Calculated properties

Calculations on Fr₄CaP₂ in R3̄m with PBEsol yield an electronic density of states near the Fermi level (within about 0.2 eV) of 0.795 states/eV per atom, a GH of 3.89 GPa, an isotropic Young's modulus in the Voigt–Reuss–Hill (VRH) scheme of 10.50 GPa, an elastic stiffness constant C11 of 17.78 GPa, an elastic stiffness constant C12 of 7.22 GPa and an elastic stiffness constant C13 of 6.96 GPa.
Calculations on C₄H₁₂Sb₁₀S₈ in P1̄ (under 2 GPa pressure) with r2SCAN+rVV10 yield a computed minimum vertical band gap of 0.988 eV.
With r2SCANh, we obtain for CaAgBi in P6₃mc (under 6 GPa pressure) (remark: doubtful) a computed energy band gap of 0.45 eV.
With HSE06+D3(BJ), we obtain for C3H5N3O8 in Cmc21 (-1.5% biaxial strain in the (001) plane) (remark: doubtful) a reciprocal of the direction-averaged inverse hole effective mass of 3.891 m₀.